DFT results

ReCoB2 (Amm2) / HSEsol / bulk modulus B: 371 GPa